Simulation summary

r²SCAN predicts that rhombohedral Mg2(BO3)F (space group R-3c) has a valence-band separation Ev1 − Ev2 of 0.00 eV. r2SCAN+rVV10 gives tetragonal CdSb2 (space group I4122) a valence-band separation Ev1 − Ev2 of 0.20 eV. r2SCAN+rVV10 gives triclinic C10H9Cl2NO3 (space group P-1) a valence-band separation Ev1 − Ev2 of 0.22 eV. r2SCAN+rVV10 predicts that monoclinic KMgZnBr5 (space group C2/c) has a valence-band separation Ev1 − Ev2 of 0.00 eV. r²SCAN gives trigonal CsGa(SO4)2 (space group P-3) a valence-band separation Ev1 − Ev2 of 0.00 eV. r²SCAN predicts that monoclinic Sm2Te4O11 (space group C2/c) has a valence-band separation Ev1 − Ev2 of 0.15 eV. r²SCAN gives LaInO3 (space group Imma) a valence-band separation Ev1 − Ev2 of 0.16 eV. r²SCAN gives BaMgTaN3 (space group Cmcm) a valence-band separation Ev1 − Ev2 of 0.00 eV. r2SCAN+rVV10 predicts that triclinic C10H10FNO3S (space group P-1) has a valence-band separation Ev1 − Ev2 of 0.08 eV. r2SCAN+rVV10 predicts that tetragonal Cs2PtBr4 (space group P4/mmm) has a valence-band separation Ev1 − Ev2 of 0.00 eV. r2SCAN+rVV10 predicts that orthorhombic Ag2GeSe2S (space group Cmc21) has a valence-band separation Ev1 − Ev2 of 0.19 eV. r2SCAN+rVV10 predicts that BaSrZnSe3 (space group Pnma) has a valence-band separation Ev1 − Ev2 of 0.00 eV. r²SCAN gives monoclinic Sm2Mo3O12 (samarium molybdate) (space group C2/c) a valence-band separation Ev1 − Ev2 of 0.00 eV. r²SCAN predicts that cubic K2LiGaF6 (space group Fm-3m) has a valence-band separation Ev1 − Ev2 of 0.00 eV. r2SCAN+rVV10 predicts that trigonal ZnB2C8N8 (zinc tetracyanoborate) (space group P-3m1) has a valence-band separation Ev1 − Ev2 of 0.00 eV. r²SCAN gives trigonal La2Bi4O9 (space group P-3c1) a valence-band separation Ev1 − Ev2 of 0.00 eV.